## orthorhombic ZnBi (space group Pbca), (010) slab, film thickness 4.1 Å
WC results
remark: doubtful: it includes the strain energy of another functional's geometry
specific surface energy: 0.35 J m⁻²

## Zr₂AlN MAX phase, Ga_Al center, 1 in every 8 substituted
DFT (PBE) results
a-axis length: 3.255 Å
c: 14.36 Å
average bond length at the dopant site (12 nearest neighbors): 3.113 Å
change in cell volume per atom: -0.171 %

## trigonal In₃Ga₂AlP₆ (space group P3m1)
GFN1-xTB (tight binding) results
C44: 27.18 GPa
Hill-averaged Poisson ratio: 0.314
Vickers hardness (empirical model): 4.508 GPa

## monoclinic ordered Cd₀.₄Zn₀.₆S (space group Cm), Mg_Zn center (site 2 of 3), 1 in every 9 substituted
HSE06 hybrid DFT results
calculated maximum bandgap in the neighbourhood of the Fermi energy: 2.698 eV
calculated HOMO-LUMO energy gap ΔEHL: 2.698 eV

## InGaNAs (space group P3m1), (11-20) surface, 3.8 Å film
DFT-LDA results
electron affinity: 3.97 eV

## rhombohedral NaYS₂ (space group R3̄m)
DFT (PBE) results
calculated minimum direct band gap: 3.103 eV

## GeSn2Si3N8 (space group Pm)
r2SCAN meta-GGA results
electron effective mass: 0.34 mₑ

## FeB-type HfSi (space group Pnma), (001) surface, 13.1 Å film
revPBE results
remark: doubtful: it includes the strain energy of another functional's geometry
specific surface energy: 2.20 J m⁻²

## monoclinic La₃YO₆ (space group Cm), N_O center (site 5 of 6), 16.7% N-doped
DFT (PBEsol) results
a-axis length: 13.64 Å
lattice parameter b: 3.880 Å
c: 6.643 Å
average bond length at the dopant site (4 nearest neighbors): 2.347 Å
change in cell volume per atom: 1.028 %

## zincblende BP, (110) slab, film thickness 9.6 Å
DFT (PBE) results
mean NN distance: 1.933 Å
film thickness measured between the outermost atomic centers: 8.305 Å
minimum nearest-neighbour distance: 1.894 Å

## tetragonal SrTiO3 (space group I4/mcm)
DFT (PBE) results
formation energy: -3.14 eV/atom
observed: SrTiO3 (Pm-3m): formation enthalpy = -1672.4 kJ/mol (298 K)

## B-type Sc₂O₃ (space group C2/m), V_Sc⁰ center (site 1 of 3), 30-atom host supercell
DFT (PBE) results
remark: doubtful
total spin moment per cell: 3 Bohr magnetons

## trigonal ordered W₀.₅Mo₀.₅Al₅ (space group P312), W_Al⁰ center (site 4 of 5), 36-atom simulation cell, with respect to the elemental phases
WC results
remark: doubtful: it includes the strain energy of another functional's geometry
E_f: 0.97 eV

## rhombohedral In₃Ga₂P₄As (space group R3m)
DFT (PBE) results
remark: without LO-TO splitting
top zone-centre optical mode: 345 cm^-1

## 1T-HfS₂ (space group P3̄m1), sheet, 1L
r2SCAN+rVV10 results
IP: 6.67 eV

## monoclinic Ni₂Cu₅ (space group C2/m), (100) slab, film thickness 8.2 Å
DFT (PBE) results
WF: 4.59 eV